{"formula": "mückeite (BiCuNiS3)", "xc": "r2SCAN meta-GGA", "average Bi Bader charge [e]": 1.19, "average Cu Bader charge [e]": 0.56, "average Ni Bader charge [e]": 0.50, "average S Bader charge [e]": -0.75}
{"formula": "monoclinic Ag4In3Sn2", "sg": "C2/m", "xc": "r2SCAN meta-GGA", "average Ag Bader charge [e]": -0.30, "average In Bader charge [e]": 0.32, "average Sn Bader charge [e]": 0.11}
{"formula": "hexagonal PrPdPb", "sg": "P-62m", "xc": "r2SCAN meta-GGA", "average Pr Bader charge [e]": 1.49, "average Pd Bader charge [e]": -1.07, "average Pb Bader charge [e]": -0.42}
{"formula": "tetragonal BaZnGaGe2", "sg": "I-4m2", "xc": "r2SCAN meta-GGA", "average Ba Bader charge [e]": 1.26, "average Zn Bader charge [e]": 0.08, "average Ga Bader charge [e]": -0.02, "average Ge Bader charge [e]": -0.66}
{"formula": "rhombohedral Rb3Y3PuO8", "sg": "R-3m", "xc": "r2SCAN+U", "average Rb Bader charge [e]": 0.83, "average Y Bader charge [e]": 2.19, "average Pu Bader charge [e]": 2.33, "average O Bader charge [e]": -1.42}
{"formula": "orthorhombic BaEu2ZnO5", "sg": "Pnma", "xc": "r2SCAN meta-GGA", "average Ba Bader charge [e]": 1.55, "average Eu Bader charge [e]": 2.02, "average Zn Bader charge [e]": 1.24, "average O Bader charge [e]": -1.37}
{"formula": "orthorhombic Sr2RhPtGa4", "sg": "Amm2", "xc": "r2SCAN meta-GGA", "average Sr Bader charge [e]": 1.37, "average Rh Bader charge [e]": -1.21, "average Pt Bader charge [e]": -1.53, "average Ga Bader charge [e]": 0.00}
{"formula": "hexagonal Y3Zr2Sb3", "sg": "P63/mcm", "xc": "r2SCAN+rVV10", "average Y Bader charge [e]": 1.28, "average Zr Bader charge [e]": 0.92, "average Sb Bader charge [e]": -1.88}
{"formula": "monoclinic TiVN", "sg": "P21/c", "xc": "r2SCAN meta-GGA", "average Ti Bader charge [e]": 1.12, "average V Bader charge [e]": 0.74, "average N Bader charge [e]": -1.86}
{"formula": "tetragonal Sc5Pt2As", "sg": "I4/mcm", "xc": "r2SCAN meta-GGA", "average Sc Bader charge [e]": 1.44, "average Pt Bader charge [e]": -2.38, "average As Bader charge [e]": -2.17}
{"formula": "VSi2O6", "sg": "Pbca", "xc": "r2SCAN+U", "average V Bader charge [e]": 2.29, "average Si Bader charge [e]": 3.35, "average O Bader charge [e]": -1.50}
{"formula": "triclinic CaCuP2O7", "sg": "P-1", "xc": "r2SCAN+U", "average Ca Bader charge [e]": 1.68, "average Cu Bader charge [e]": 1.34, "average P Bader charge [e]": 3.88, "average O Bader charge [e]": -1.54}
{"formula": "monoclinic CaNb3O8", "sg": "Cm", "xc": "r2SCAN meta-GGA", "average Ca Bader charge [e]": 1.60, "average Nb Bader charge [e]": 2.74, "average O Bader charge [e]": -1.23}
{"formula": "tetragonal Mg2MnAu9", "sg": "P4/mmm", "xc": "r2SCAN meta-GGA", "average Mg Bader charge [e]": 1.65, "average Mn Bader charge [e]": 1.08, "average Au Bader charge [e]": -0.49}
{"formula": "orthorhombic TiVCr", "sg": "Imma", "xc": "r2SCAN meta-GGA", "average Ti Bader charge [e]": 1.16, "average V Bader charge [e]": -0.18, "average Cr Bader charge [e]": -0.99}
{"formula": "orthorhombic AgAuF3", "sg": "Pmmn", "xc": "r2SCAN meta-GGA", "average Ag Bader charge [e]": 0.78, "average Au Bader charge [e]": 1.12, "average F Bader charge [e]": -0.63}
{"formula": "cubic CaLa3N4", "sg": "Pm-3m", "xc": "r2SCAN meta-GGA", "average Ca Bader charge [e]": 1.47, "average La Bader charge [e]": 1.81, "average N Bader charge [e]": -1.73}
{"formula": "tetragonal TlPb2Cl6", "sg": "P42/mnm", "xc": "r2SCAN+rVV10", "average Tl Bader charge [e]": 1.05, "average Pb Bader charge [e]": 1.36, "average Cl Bader charge [e]": -0.63}
{"formula": "orthorhombic VCoRuIr", "sg": "Pmmm", "xc": "r2SCAN meta-GGA", "average V Bader charge [e]": 1.26, "average Co Bader charge [e]": 0.05, "average Ru Bader charge [e]": -0.34, "average Ir Bader charge [e]": -0.97}
{"formula": "monoclinic Mn2TaSe6", "sg": "C2/m", "xc": "r2SCAN+rVV10", "average Mn Bader charge [e]": 1.16, "average Ta Bader charge [e]": 1.88, "average Se Bader charge [e]": -0.70}
{"formula": "K2Hg(BrO3)2(NO3)2", "sg": "Pnnm", "xc": "r2SCAN meta-GGA", "average K Bader charge [e]": 0.90, "average Hg Bader charge [e]": 1.26, "average N Bader charge [e]": 0.89, "average Br Bader charge [e]": 2.11, "average O Bader charge [e]": -0.75}
{"formula": "tetragonal Sr5GeSi2", "sg": "I4/mcm", "xc": "r2SCAN meta-GGA", "average Sr Bader charge [e]": 1.26, "average Ge Bader charge [e]": -2.56, "average Si Bader charge [e]": -1.88}
{"formula": "tetragonal Ta4Nb3Zn", "sg": "P4/mmm", "xc": "r2SCAN meta-GGA", "average Ta Bader charge [e]": 0.09, "average Nb Bader charge [e]": 0.12, "average Zn Bader charge [e]": -0.70}
{"formula": "tetragonal ThZnGe2", "sg": "I4/mmm", "xc": "r2SCAN meta-GGA", "average Th Bader charge [e]": 1.71, "average Zn Bader charge [e]": 0.12, "average Ge Bader charge [e]": -0.92}
{"formula": "hexagonal Ta2Fe3Rh", "sg": "P63/mmc", "xc": "r2SCAN meta-GGA", "average Ta Bader charge [e]": 0.94, "average Fe Bader charge [e]": -0.19, "average Rh Bader charge [e]": -1.32}
{"formula": "monoclinic Sr6PN2F3", "sg": "C2/m", "xc": "r2SCAN meta-GGA", "average Sr Bader charge [e]": 1.46, "average P Bader charge [e]": -2.03, "average N Bader charge [e]": -2.00, "average F Bader charge [e]": -0.91}
{"formula": "triclinic C14H16F5N3O", "sg": "P-1", "xc": "r2SCAN+rVV10", "average C Bader charge [e]": 0.49, "average H Bader charge [e]": 0.04, "average O Bader charge [e]": -0.74, "average N Bader charge [e]": -1.10, "average F Bader charge [e]": -0.67}
{"formula": "orthorhombic BaZn(TeO3)Cl2", "sg": "Pnma", "xc": "r2SCAN meta-GGA", "average Ba Bader charge [e]": 1.66, "average Zn Bader charge [e]": 1.30, "average Te Bader charge [e]": 2.32, "average Cl Bader charge [e]": -0.73, "average O Bader charge [e]": -1.27}
{"formula": "Cu4GaAl", "sg": "C2/m", "xc": "r2SCAN meta-GGA", "average Cu Bader charge [e]": -0.41, "average Ga Bader charge [e]": 0.04, "average Al Bader charge [e]": 1.61}
{"formula": "MnP-type rhodium germanide", "xc": "r2SCAN meta-GGA", "average Rh Bader charge [e]": -0.42, "average Ge Bader charge [e]": 0.42}
{"formula": "orthorhombic FeOTe", "sg": "Cmmm", "xc": "r2SCAN meta-GGA", "average Fe Bader charge [e]": 1.42, "average O Bader charge [e]": -1.29, "average Te Bader charge [e]": -0.14}
{"formula": "monoclinic CsCuPSe3", "sg": "P21/c", "xc": "r2SCAN+rVV10", "average Cs Bader charge [e]": 0.81, "average Cu Bader charge [e]": 0.34, "average P Bader charge [e]": 0.43, "average Se Bader charge [e]": -0.53}